Simulation summary

free-standing ZrO2 slab (parent phase: polar orthorhombic Pca21, orientation: (100), cation layers: 6), polar axis c, 1×2 cell, bare, doped with 2 Ga for Zr and 1 O vacancy per 51 Å² cell, dopants in the second cation layer
functional: one-shot HSE06 on r2SCAN+rVV10 orbitals and geometries
remark: not checked against measurements; includes the doped film's leaving its phase; the k-mesh can miss a band edge
IP (surface near the dopants): 8.25 eV
IP (far surface): 8.26 eV
electron affinity (EA) at the face closest to the dopants: 3.07 eV
electron affinity (E_vac − EC), far face: 3.08 eV
theoretical VBM–CBM gap (counting any surface states): 5.18 eV

freestanding Hf0.5Zr0.5O2 membrane with (001) faces and 6 cation layers, derived from the monoclinic P21/c polymorph, Hf and Zr in alternate planes, 2×1 cell, bare, doped with 2 Dy for Hf and 1 O vacancy per 53 Å² cell, dopants in the second cation layer at the face with the lower vacuum level before doping
functional: one-shot HSE06 on r2SCAN+rVV10 orbitals and geometries
remark: not checked against measurements; the k-mesh can miss a band edge; 4f levels left out
E_vac − E_VBM at the face with the higher vacuum level before doping: 8.89 eV
ionisation potential at the surface with the lower vacuum level before doping: 9.02 eV
electron affinity at the face with the higher pre-doping vacuum level: 3.84 eV
electron affinity at the face with the lower pre-doping vacuum level: 3.97 eV
theoretical VBM–CBM gap (counting any surface states): 5.05 eV

a free-standing (001) film of 8 cation layers cut from tetragonal (P42/nmc) Hf0.5Zr0.5O2, indexed on a 3.6 × 3.6 × 5.2 Å cell, Hf and Zr in alternate planes, with 2 H2O taken up on each face per 26 Å² cell
functional: one-shot HSE06 on r2SCAN+rVV10 orbitals and geometries
remark: not checked against measurements; it may have no barrier to the lower form; sensitive to the arrangement of H; only metastable; the k-mesh can miss a band edge
E_vac − E_VBM at the surface with the higher E_vac: 6.71 eV
IP (surface with the lower vacuum level): 5.88 eV
E_vac − E_CBM at the surface with the higher vacuum level: 1.30 eV
electron affinity of the surface with the lower vacuum level: 0.47 eV
theoretical VBM–CBM gap (counting any surface states): 5.42 eV

(100)-cut slab of B1-AlN (Fm-3m) with 8 cationic layers and vacuum on both sides, 2×2 cell, with 2 HF taken up on each face per 32 Å² cell
functional: one-shot HSE06 on r2SCAN+rVV10 orbitals and geometries
remark: this method missed its lab check; it may have no barrier to the lower form; sensitive to the arrangement of H; only metastable; the k-mesh can miss a band edge
mean bulk-based ionization potential (IP) of the top and bottom surfaces: 8.40 eV

freestanding ZrO2 membrane with (001) faces and 6 cation layers, derived from the monoclinic P21/c polymorph, 2×1 cell, bare, doped with 1 N for O and 1 F for O per 54 Å² cell, dopants in the outermost cation layer
functional: r2SCAN+rVV10
remark: not checked against measurements; the k-mesh can miss a band edge
IP (surface near the dopants): 7.56 eV
IP (far surface): 7.85 eV
electron affinity (EA) at the face closest to the dopants: 3.55 eV
electron affinity (E_vac − EC), far face: 3.84 eV
theoretical VBM–CBM gap (counting any surface states): 4.01 eV

6-cation-layer unsupported (101) slab of anatase TiO2 (space group I41/amd), 2×1 cell, bare, doped with 1 N for O and 1 F for O per 39 Å² cell, dopants in the middle layers
functional: r2SCAN+rVV10
remark: not checked against measurements; the k-mesh can miss a band edge
mean IE of the two faces: 7.42 eV
mean electron affinity of the two faces: 5.04 eV
theoretical VBM–CBM gap (counting any surface states): 2.39 eV

freestanding Hf0.5Zr0.5O2 membrane with (001) faces and 6 cation layers, derived from the monoclinic P21/c polymorph, Hf and Zr in alternate planes, 2×1 cell, bare, doped with 1 Ta for Hf and 1 N for O per 53 Å² cell, dopants in the outermost cation layer at the face with the lower vacuum level before doping
functional: one-shot HSE06 on r2SCAN+rVV10 orbitals and geometries
remark: not checked against measurements; the k-mesh can miss a band edge
E_vac − E_VBM at the face with the higher vacuum level before doping: 8.34 eV
ionisation potential at the surface with the lower vacuum level before doping: 7.47 eV
electron affinity at the face with the higher pre-doping vacuum level: 3.66 eV
electron affinity at the face with the lower pre-doping vacuum level: 2.80 eV
theoretical VBM–CBM gap (counting any surface states): 4.67 eV

a free-standing (100) film of 6 cation layers cut from β (C2/m) Ga2O3, indexed on a 12.2 × 3.0 × 5.8 Å cell, 2×1 cell, with 5 H2O taken up on each face per 35 Å² cell
functional: one-shot HSE06 on r2SCAN+rVV10 orbitals and geometries
remark: this method missed its lab check; some molecules are loosely bound and turn easily; sensitive to the arrangement of H; the k-mesh can miss a band edge
ionization energy from the bulk VBM at the surface with the higher vacuum level: 6.60 eV
ionisation energy I from bulk Ev at the face with lower E_vac: 6.54 eV

freestanding ZrO2 membrane with (111) faces and 6 cation layers, derived from the monoclinic P21/c polymorph, bare, doped with 1 Ge for Zr per 49 Å² cell, dopants in the outermost cation layer
functional: one-shot HSE06 on r2SCAN+rVV10 orbitals and geometries
remark: not checked against measurements; includes a lasting rearrangement of the host; the k-mesh can miss a band edge
IP (surface near the dopants): 8.12 eV
IP (far surface): 7.72 eV
electron affinity (EA) at the face closest to the dopants: 2.87 eV
electron affinity (E_vac − EC), far face: 2.47 eV
theoretical VBM–CBM gap (counting any surface states): 5.25 eV

a free-standing (001) film of 6 cation layers cut from α-PbO2-type (Pbcn) GeO2, indexed on a 4.3 × 5.3 × 4.8 Å cell, 2×1 cell, with 2 HF taken up on each face per 46 Å² cell
functional: r2SCAN+rVV10
remark: the same calculation in HSE06 missed its lab check; sensitive to the arrangement of H; the k-mesh can miss a band edge
mean bulk-based ionization potential (IP) of the top and bottom surfaces: 8.61 eV

unsupported 6-cation-layer Hf0.5Zr0.5O2 (101) slab cleaved from the tetragonal P42/nmc phase, indexed on a 3.6 × 3.6 × 5.2 Å cell, Hf and Zr in alternate planes, 1×2 cell, bare, doped with 1 Si for Hf per 90 Å² cell, dopants in the second cation layer at the face with the lower vacuum level before doping
functional: r2SCAN+rVV10
remark: not checked against measurements; the k-mesh can miss a band edge
E_vac − E_VBM at the face with the higher vacuum level before doping: 7.18 eV
ionisation potential at the surface with the lower vacuum level before doping: 6.95 eV
electron affinity at the face with the higher pre-doping vacuum level: 2.73 eV
electron affinity at the face with the lower pre-doping vacuum level: 2.50 eV
theoretical VBM–CBM gap (counting any surface states): 4.45 eV

a free-standing (100) film of 6 cation layers cut from polar orthorhombic (Pca21) ZrO2, polar axis c, 1×2 cell, bare, doped with 2 Lu for Zr and 1 O vacancy per 51 Å² cell, dopants in the second cation layer
functional: one-shot HSE06 on r2SCAN+rVV10 orbitals and geometries
remark: not checked against measurements; the doped film is only metastable; the k-mesh can miss a band edge; 4f levels left out
IP (surface near the dopants): 8.01 eV
IP (far surface): 8.35 eV
electron affinity (EA) at the face closest to the dopants: 3.01 eV
electron affinity (E_vac − EC), far face: 3.34 eV
theoretical VBM–CBM gap (counting any surface states): 5.00 eV

freestanding ZrO2 membrane with (001) faces and 6 cation layers, derived from the monoclinic P21/c polymorph, 2×1 cell, bare, doped with 1 Y for Zr and 1 interstitial H per 54 Å² cell, dopants in the middle layers
functional: r2SCAN+rVV10
remark: not checked against measurements; the k-mesh can miss a band edge
E_vac − E_VBM at the surface with the higher E_vac: 8.12 eV
IP (surface with the lower vacuum level): 8.08 eV
E_vac − E_CBM at the surface with the higher vacuum level: 3.85 eV
electron affinity of the surface with the lower vacuum level: 3.81 eV
theoretical VBM–CBM gap (counting any surface states): 4.27 eV

a free-standing (-111) film of 6 cation layers cut from monoclinic (P21/c) ZrO2, bare, doped with 1 Sn for Zr per 44 Å² cell, dopants in the second cation layer
functional: r2SCAN+rVV10
remark: not checked against measurements; the k-mesh can miss a band edge
IP (surface near the dopants): 6.84 eV
IP (far surface): 6.85 eV
electron affinity (EA) at the face closest to the dopants: 3.08 eV
electron affinity (E_vac − EC), far face: 3.09 eV
theoretical VBM–CBM gap (counting any surface states): 3.76 eV

unsupported (111) thin film of fluorite-structured CeO2 (Fm-3m) with 6 cation layers, 1×2 cell, bare, doped with 2 Gd for Ce and 1 O vacancy per 102 Å² cell, dopants in the middle layers
functional: one-shot HSE06 on r2SCAN+rVV10 orbitals and geometries
remark: not checked against measurements; the k-mesh can miss a band edge; 4f levels left out
E_vac − E_VBM at the surface with the higher E_vac: 7.17 eV
IP (surface with the lower vacuum level): 7.06 eV

a free-standing (010) film of 6 cation layers cut from polar orthorhombic (Pca21) ZrO2, polar axis c, 2×1 cell, bare, doped with 1 Si for Zr per 54 Å² cell, dopants in the second cation layer
functional: r2SCAN+rVV10
remark: not checked against measurements; the k-mesh can miss a band edge
IP (surface near the dopants): 7.69 eV
IP (far surface): 8.00 eV
electron affinity (EA) at the face closest to the dopants: 3.72 eV
electron affinity (E_vac − EC), far face: 4.02 eV
theoretical VBM–CBM gap (counting any surface states): 3.98 eV

a free-standing (111) film of 10 cation layers cut from polar orthorhombic (Pca21) HfO2, polar axis c, with 1 × (OH⁻ added on the positive face and H⁺ added on the negative face) per 45 Å² cell
functional: r2SCAN+rVV10
remark: not checked against measurements; sensitive to the arrangement of H; the k-mesh can miss a band edge
ionisation energy EI on the P+ side: 6.52 eV
ionization energy of the negative polar surface: 5.68 eV
electron affinity E_vac − EC on the side with positive bound polarization charge: 2.40 eV
electron affinity E_vac − EC on the side with negative bound polarization charge: 1.56 eV
theoretical VBM–CBM gap (counting any surface states): 4.12 eV

unsupported (111) thin film of fluorite-structured CeO2 (Fm-3m) with 6 cation layers, 1×2 cell, bare, doped with 2 Y for Ce and 1 O vacancy per 102 Å² cell, dopants in the second cation layer
functional: one-shot HSE06 on r2SCAN+rVV10 orbitals and geometries
remark: not checked against measurements; the k-mesh can miss a band edge
IP (surface near the dopants): 6.74 eV
IP (far surface): 7.19 eV

free-standing ZrO2 slab (parent phase: polar orthorhombic Pca21, orientation: (111), cation layers: 6), polar axis c, with 1 × (OH⁻ added on the positive face and H⁺ added on the negative face), doped with 2 Al for Zr and 1 O vacancy per 46 Å² cell, dopants in the outermost cation layer at the polarization's positive face
functional: r2SCAN+rVV10
remark: not checked against measurements; includes a lasting rearrangement of the host; sensitive to the arrangement of H; the k-mesh can miss a band edge
ionisation energy EI on the P+ side: 7.21 eV
ionization energy of the negative polar surface: 6.00 eV
electron affinity E_vac − EC on the side with positive bound polarization charge: 3.22 eV
electron affinity E_vac − EC on the side with negative bound polarization charge: 2.01 eV
theoretical VBM–CBM gap (counting any surface states): 3.99 eV

unsupported 6-cation-layer Hf0.5Zr0.5O2 (101) slab cleaved from the tetragonal P42/nmc phase, indexed on a 3.6 × 3.6 × 5.2 Å cell, Hf and Zr in alternate planes, with 2 H2O taken up on each face, doped with 1 La for Hf and 1 interstitial H per 45 Å² cell, dopants in the outermost cation layer at the face with the higher vacuum level before doping
functional: one-shot HSE06 on r2SCAN+rVV10 orbitals and geometries
remark: not checked against measurements; sensitive to the arrangement of H; the k-mesh can miss a band edge
E_vac − E_VBM at the face with the higher vacuum level before doping: 7.10 eV
ionisation potential at the surface with the lower vacuum level before doping: 7.71 eV
electron affinity at the face with the higher pre-doping vacuum level: 0.97 eV
electron affinity at the face with the lower pre-doping vacuum level: 1.58 eV
theoretical VBM–CBM gap (counting any surface states): 6.13 eV

a free-standing (10-10) film of 6 cation layers cut from wurtzite (P63mc) AlN, 3×2 cell, bare, doped with 1 Sc for Al per 92 Å² cell, dopants in the outermost cation layer
functional: r2SCAN+rVV10
remark: not checked against measurements; the k-mesh can miss a band edge
IP (surface near the dopants): 5.28 eV
IP (far surface): 5.85 eV
electron affinity (EA) at the face closest to the dopants: 2.26 eV
electron affinity (E_vac − EC), far face: 2.83 eV
theoretical VBM–CBM gap (counting any surface states): 3.02 eV

freestanding Hf0.5Zr0.5O2 membrane with (001) faces and 6 cation layers, derived from the monoclinic P21/c polymorph, Hf and Zr in alternate planes, 2×1 cell, bare, doped with 1 Ca for Hf and 1 O vacancy per 53 Å² cell, dopants in the middle layers
functional: r2SCAN+rVV10
remark: not checked against measurements; the k-mesh can miss a band edge
E_vac − E_VBM at the face with the higher vacuum level before doping: 8.12 eV
ionisation potential at the surface with the lower vacuum level before doping: 7.28 eV
electron affinity at the face with the higher pre-doping vacuum level: 4.06 eV
electron affinity at the face with the lower pre-doping vacuum level: 3.22 eV
theoretical VBM–CBM gap (counting any surface states): 4.06 eV

unsupported 6-cation-layer Hf0.5Zr0.5O2 (101) slab cleaved from the tetragonal P42/nmc phase, indexed on a 3.6 × 3.6 × 5.2 Å cell, Hf and Zr in alternate planes, bare, doped with 2 Sm for Hf and 1 O vacancy per 45 Å² cell, dopants in the second cation layer
functional: one-shot HSE06 on r2SCAN+rVV10 orbitals and geometries
remark: not checked against measurements; the k-mesh can miss a band edge; 4f levels left out
IP (surface near the dopants): 6.63 eV
IP (far surface): 7.89 eV
electron affinity (EA) at the face closest to the dopants: 1.56 eV
electron affinity (E_vac − EC), far face: 2.82 eV
theoretical VBM–CBM gap (counting any surface states): 5.07 eV